{"compound": "underdense amorphous InGaZnO₄ of density 5.53 g/cm³", "system": "Ga atom (bonded to 4 O; 3.64 Å from the defect) at interstitial H (charge -1; as H on metal; nearest metals Zn at 1.7 Å, In at 1.9 Å, Ga at 3.1 Å, Ga at 3.4 Å and Zn at 3.4 Å)", "method": "r²SCAN", "remark": "such values missed their lab check; a learned potential made the glass; usually not the lowest form at this charge", "quadrupole coupling C_Q of ⁷¹Ga [MHz]": 15.2, "field-gradient asymmetry η": 0.35}